- bare monoclinic HfO2(-111), surface Hf atom (bonded to 6 O, and to N of the adsorbate; 1.4 Å below the adsorbate-free surface's top heavy atom) beside intact adsorbed trisilylamine, coverage 0.76 per nm²: r²SCAN on r²SCAN+rVV10 geometries (remark: at best metastable, as a reacted form is lower) initial-state Bader charge of Hf (no core hole) 2.63 e, net Bader charge of the core-ionized hafnium atom, core-hole charge included 2.75 e
- monoclinic ZrO2 (P21/c), Hf on Zr's site next to Hf on Zr's site, charge 0, atom: Hf with 7 O at 2.04 to 2.25 Å, part of the defect: DFT-r2SCAN ground-state partial charge on hafnium from Bader analysis 2.65 e
- ordered Hf0.5Zr0.5O2 (Pc), Ta_Hf–Ga_Hf complex, -2 charge state, polar o-phase, Hf and Zr ordered on alternate (001) planes: DFT-r2SCAN Bader atomic charge at a single Hf site (distance to defect centre: 4.2 Å) 2.64 e, Bader atomic charge at a single Zr site (distance to defect centre: 4.8 Å) 2.65 e, Bader atomic charge at a single Zr site (distance to defect centre: 5.1 Å) 2.66 e, Bader atomic charge at a single O site (distance to defect centre: 5.9 Å) -1.32 e
- niobium trialuminide (NbAl3) (I4/mmm), vacancy-mediated Hf diffusion, replacing aluminum, with an aluminum-site vacancy as its partner: DFT-r2SCAN Bader charge on Hf in the most stable configuration 0.82 e, magnetic moment of the hafnium atom in the minimum-energy configuration 0 μB, relaxation volume Ω_rel of the lowest-energy state 6.4 Å3, closest Hf-Nb contact in the lowest-energy structure 2.79 angstrom, closest Hf-Al contact in the lowest-energy structure 2.86 angstrom